IrGe (space group Pnma), at 6 GPa by r2SCAN meta-GGA → longest distance from Ge to its first shell of neighbours 2.567 Å, change in volume -3.268 %
rhombohedral Ba2CuO2F (space group R-3m, #166) by GGA-PBEsol → lowest optical phonon at the zone centre (negative if imaginary) 45.28 cm⁻¹, mean electronic relative permittivity 3.748, long-wavelength refractive index (mean over directions) 1.936, birefringence (extraordinary less ordinary index) -0.137